First-principles data

Crystal  Symmetry  Case  Theory  Remark  Result
rhombohedral GST-124 (GeSb$_{2}$Te$_{4}$)  R-3m  (10-11)-oriented surface, 3.7 Å film  DFT (PBEsol)  -  mean nearest-neighbour (NN) spacing 2.881 angstrom; film thickness measured between the outermost atomic centers 3.930 angstrom; shortest interatomic contact 2.836 angstrom
monoclinic InGa$_{2}$AlSb$_{4}$  Cm  -  DFT (PBE)  -  G$_{Hill}$ 25.35 GPa; E$_{Hill}$ 63.53 GPa; highest Gamma-point phonon wavenumber of the calculated cell 293.9 cm⁻¹; Ga$_{3}$AlSb$_{4}$–In$_{3}$AlSb$_{4}$ mixing energy (Cm endmembers as reference) 7.630 meV atom⁻¹; Poisson's ratio (Voigt–Reuss–Hill average) 0.253; theoretical Vickers hardness (H$_{v}$, empirical model) 3.828 GPa
orthorhombic SnGe  Fmmm  neutral Sn monovacancy, under +3% of biaxial strain in the (001) plane, 36-atom cell  r2SCAN meta-GGA  -  density of states N(E) averaged over approximately E$_{F}$ ± 0.4 eV 0.439 states/eV per atom
orthorhombic InSnO$_{3}$Br  Pmmm  Sn-site Bi, 1 in 4  PET-MAD-S 1.6 (machine-learned potential)  -  substitutional energy 1.63 eV
orthorhombic Nb$_{2}$Mo$_{2}$Ge$_{3}$Si$_{5}$  Amm2  neutral Si monovacancy (next to 1 Ge, 3 Mo, 2 Nb and 4 Si), 36-atom cell  r2SCAN meta-GGA  -  density of states N(E) averaged over approximately E$_{F}$ ± 0.4 eV 0.382 states/eV per atom
(1 1 1)-oriented fcc nickel surface  -  10.2 Å film  DFT (PBEsol)  -  magnetization M 0.65 μB/atom
monoclinic sodium bisulfide (NaHS)  P2$_{1}$/m  (1 0 0)-oriented surface, 11.3 Å film  r2SCAN meta-GGA  -  E$_{vac}$ − E$_{CBM}$ 1.51 eV
orthorhombic Mg$_{3}$Zn$_{2}$O$_{5}$  Immm  -  PBEsol+D3  -  calculated largest spacing between adjacent energy levels near the Fermi level 2.489 eV; calculated occupied-unoccupied gap 2.489 eV
monoclinic HfTiSe$_{4}$  C2/m  2D slab, 2 layers  r2SCAN+D3(BJ)  -  ionization energy 5.57 eV
Ta5NbC3N3  Amm2  -  PET-OMAD-S (machine-learned potential)  -  formation energy from the elements -0.80 eV atom⁻¹
rhombohedral Ti$_{2}$CN  R-3m  C-site O, 1 in 7  AM05  -  density of states N(E) averaged over approximately E$_{F}$ ± 0.4 eV 0.320 states/eV per atom
cubic Li$_{8}$Ag$_{4}$Bi$_{3}$Sb  P-43m  -  MACE-MPA-0 (machine-learned potential)  doubtful: the cell and its end members may not have kept one structure  Li$_{2}$AgBi–Li$_{2}$AgSb mixing energy (F-43m endmembers as reference) 2.332 meV atom⁻¹
(11-20)-oriented rhombohedral InGaAsSb surface  R3m  6.5 Å film  DFT (PBE)  -  E$_{vac}$ − E$_{CBM}$ 4.52 eV
orthorhombic In$_{2}$AlP$_{2}$Sb  Imm2  -  PW91  -  directionally averaged hole effective mass (harmonic mean) 0.107 m₀
hexagonal WMoSe$_{4}$  P-6m2  under +0.75% of biaxial strain in the (0001) plane  PBE+D3(BJ)  -  a-axis lattice constant 3.301 angstrom; lattice parameter c 12.72 angstrom
Ag2HfWS6  R3  neutral Li interstitial, 30-atom cell  DFT-LDA  doubtful  M$_{tot}$ per cell 0.001 μ_B; highest spin magnetic moment among all atomic sites 0.000 μ_B
(11-20)-oriented hexagonal Co$_{3}$Si$_{2}$ surface  P-6m2  3.8 Å film  DFT-LDA  -  magnetization M 0.27 μB/atom
orthorhombic zinc monoantimonide  -  Sb-site Sn, 1 in 16  r2SCAN meta-GGA  -  substitutional energy 0.76 eV
RhCoAs  Pnma  (010) surface, 5.7 Å film  SevenNet-0 (machine-learned potential)  -  surface formation energy 1.44 J/m^2
trigonal W$_{2}$MoTaN$_{4}$  P3m1  -  DFT (PBE)  -  formation energy from the elements -0.47 eV atom⁻¹
BaNCSI  P21/m  -  MACE-MPA-0+D3(BJ) (machine-learned potential)  -  bulk modulus B$_{0}$ 28 GPa
tetragonal CeNi$_{2}$SiGe  I4mm  -  DFT (PBE)  -  elastic modulus C$_{44}$ 52.69 GPa; Poisson's ratio (Voigt–Reuss–Hill average) 0.314; isotropic aggregate V$_{P}$ 5.161 km s⁻¹; polycrystalline transverse sound velocity 2.688 km s⁻¹; Θ$_{D}$ (elastic) 354.3 K
Ti$_{2}$Te$_{2}$P  -  2D slab  DFT (PBEsol)  -  electron work function 5.00 eV
trigonal W$_{4}$Se$_{5}$Te$_{3}$  P3m1  Te-site Sb (site 2 of 3), 1 in 9  DFT-LDA  doubtful  M$_{tot}$ per cell 0.001 μ_B; highest spin magnetic moment among all atomic sites 0.000 μ_B